the gas-phase ligand exchange ScCl3 + SiH2Cl2 → ScHCl2 + SiHCl3 by ωB97M-V//ωB97X-D3(BJ) (remark: not checked against measurements) => reaction enthalpy at 298 K 119.6 kJ/mol, Gibbs energy of reaction at 100 °C and 1 bar 116.8 kJ/mol, Gibbs energy of reaction at 200 °C and 1 bar 115.5 kJ/mol, Gibbs energy of reaction at 300 °C and 1 bar 113.9 kJ/mol, Gibbs energy of reaction at 400 °C and 1 bar 112.3 kJ/mol
gas-phase ligand exchange between TaCl5 and Al(N(CH3)2)3 to form Ta(N(CH3)2)Cl4 and Al(N(CH3)2)2Cl by PBE0-D3(BJ)//ωB97X-D3(BJ) (remark: not checked against measurements) => reaction enthalpy at 298 K -77.3 kJ/mol
MoI4 + SiH3 → MoI3 + SiH3I (abstraction, gas phase) by r2SCAN-D4//ωB97X-D3(BJ) (remark: the same calculation in ωB97M-V missed its lab check on transition metals' reaction enthalpies) => reaction enthalpy at 298 K -63.8 kJ/mol
gas-phase silylation Ru(EtCp)2 + SiH4 → Ru(EtCp)(SiH3) + EtCpH, EtCpH: 1-ethylcyclopentadiene by PBE0-D3(BJ)//ωB97X-D3(BJ) (remark: not checked against measurements) => reaction enthalpy at 298 K 289.1 kJ/mol
gas-phase reaction Pt(MeCp)Me3 + H2 → PtHMe3 + MeCpH by ωB97M(2)//PBE0-D3(BJ) (remark: not checked against measurements; a species has a lower, rearranged form) => reaction enthalpy at 298 K 194.9 kJ/mol
the gas-phase reaction RuOF4 → RuF4 + O by ωB97M(2)//PBE0-D3(BJ) (remark: not checked against measurements) => reaction enthalpy at 298 K 386.0 kJ/mol
gas-phase reaction BiEt3 → BiHEt2 + C2H4 by r2SCAN-D4//PBE0-D3(BJ) (remark: not checked against measurements) => reaction enthalpy at 298 K 109.5 kJ/mol
gas-phase reaction MoO2Br2 + HOSiH2OSiH2OH → MoO2(OSiH2OSiH2OH)Br + HBr, second reactant: a molecular model of a pair of neighbouring silanols; surface modeled: silica by ωB97M-V//ωB97X-D3(BJ) (remark: not checked against measurements; the new group bends back onto the metal, which a surface may not allow) => reaction enthalpy at 298 K -14.0 kJ/mol, Gibbs energy of reaction at 100 °C and 1 bar 4.5 kJ/mol, Gibbs energy of reaction at 200 °C and 1 bar 9.5 kJ/mol, Gibbs energy of reaction at 300 °C and 1 bar 14.4 kJ/mol, Gibbs energy of reaction at 400 °C and 1 bar 19.2 kJ/mol
the gas-phase protolysis WOCl4 + CH3OH → WO(CH3O)Cl3 + HCl by r2SCAN-D4//ωB97X-D3(BJ) (remark: the same calculation in ωB97M-V missed its lab check on transition metals' reaction enthalpies) => reaction enthalpy at 298 K -35.9 kJ/mol
the gas-phase ligand exchange WCl6 + Al(C2H5)3 → W(C2H5)Cl5 + Al(C2H5)2Cl by PW6B95-D3(BJ)//ωB97X-D3(BJ) (remark: not checked against measurements) => reaction enthalpy at 298 K -77.6 kJ/mol
gas-phase abstraction Ni(tmeda)Cl2 + H → Ni(tmeda)Cl + HCl, tmeda: tetramethylethylenediamine by PW6B95-D3(BJ)//ωB97X-D3(BJ) (remark: the same calculation in ωB97M-V missed its lab check on transition metals' reaction enthalpies) => reaction enthalpy at 298 K -82.7 kJ/mol
the gas-phase oxidative addition PtCl2(CO) + HI → PtHCl2I(CO) by PBE0-D3(BJ)//ωB97X-D3(BJ) (remark: the same calculation in ωB97M-V missed its lab check on transition metals' reaction enthalpies; a species has a lower, rearranged form) => reaction enthalpy at 298 K -38.9 kJ/mol
formation of PtOCl2(CO) and N2 from PtCl2(CO) and N2O by gas-phase O-atom transfer by CCSD(T)//ωB97X-D3(BJ) (remark: the same calculation in ωB97M-V missed its lab check on transition metals' reaction enthalpies; a large T1 diagnostic; strong spin-orbit coupling is left out) => reaction enthalpy at 298 K -45.2 kJ/mol
RhCl(PF3)2 + N2H4 → Rh(NH2)2Cl(PF3)2 (gas phase, oxidative addition) by r2SCAN-D4//ωB97X-D3(BJ) (remark: the same calculation in ωB97M-V missed its lab check on transition metals' reaction enthalpies; a species has a lower, rearranged form; the path may end in a higher isomer of the product; a species is a high-lying triplet, not what would really form) => reaction enthalpy at 298 K -42.9 kJ/mol
gas-phase reaction Pb(NEt2)2 → PbH(NEt2) + EtN=CHMe by r2SCAN-D4//PBE0-D3(BJ) (remark: not checked against measurements) => reaction enthalpy at 298 K 84.1 kJ/mol
gas-phase reaction Al(C2H5)2(EtCp) → AlH(C2H5)(EtCp) + C2H4 by r2SCAN-D4//PBE0-D3(BJ) (remark: the same calculation in ωB97M-V missed its lab check) => reaction enthalpy at 298 K 120.1 kJ/mol
the gas-phase reaction SiH2Br2 + H2O → SiH2Br(OH) + HBr by ωB97M(2)//PBE0-D3(BJ) => reaction enthalpy at 298 K -10.7 kJ/mol
gas-phase reaction Al(hfac)I2 → AlI2 + hfac, hfac: hexafluoroacetylacetonate by ωB97M(2)//PBE0-D3(BJ) (remark: not checked against measurements) => reaction enthalpy at 298 K 552.5 kJ/mol
gas-phase reaction SiMe(NMe2)3 + H2O → Si(NMe2)3(OH) + CH4 by ωB97M-V//PBE0-D3(BJ) => reaction enthalpy at 298 K -115.1 kJ/mol, Gibbs energy of reaction at 298 K and 1 bar -113 kJ/mol, Gibbs energy of reaction at 500 K and 1 bar -112 kJ/mol, Gibbs energy of reaction at 700 K and 1 bar -111 kJ/mol
gas-phase reaction In(OtBu)3 → In(OH)(OtBu)2 + Me2C=CH2 by CCSD(T)//PBE0-D3(BJ) (remark: not checked against measurements) => reaction enthalpy at 298 K 66.8 kJ/mol
gas-phase reaction TaEtCl4 → TaHCl4 + C2H4 by r2SCAN-D4//PBE0-D3(BJ) (remark: not checked against measurements) => reaction enthalpy at 298 K 129.5 kJ/mol
reaction Zn(C2H5)2(g) + SiH4(g) → Zn(C2H5)(SiH3)(g) + C2H6(g) by r2SCAN-D4//ωB97X-D3(BJ) (remark: not checked against measurements) => reaction enthalpy at 298 K -50.8 kJ/mol
gas-phase reaction CH3CH(CH3)NCHCHO → CH3CHNCHCHO + CH3 by optB88-vdW//PBE0-D3(BJ) => reaction enthalpy at 298 K 266.8 kJ/mol
gas-phase reaction Ni(Me-amd)2 → NiH(Me-amd) + CH3NC(CH3)NCH2, Me-amd: N,N'-dimethylacetamidinate by PBE0-D3(BJ) (remark: not checked against measurements; a ground state's spin is unsure) => reaction enthalpy at 298 K 274.7 kJ/mol, reaction entropy at 298 K and 1 bar 218 J/(mol K)